First-principles data

| Crystal | System | Method | Remark | σ$_p$ (direct multiphonon, 450 K, q = 0) [cm²] | Direct multiphonon rate coefficient for hole capture at T = 300 K into the defect with initial charge q = 0 [cm³/s] | E$_a$ of the hole-capture cross-section σ$_p$(T) around 300 K (initial charge state q = 0) [eV] |
|---|---|---|---|---|---|---|
| Si | interstitial tantalum atom, total spin moment of 2 μB in the +1 charge state and 1 μB in the 0 charge state | HSE06 + one-dimensional multiphonon theory | the spin is unsure; from an extrapolated curve; other routes probably dominate; such values missed their lab check badly, and real capture can be far faster | 9e-23 | 4.2e-17 | 0.21 |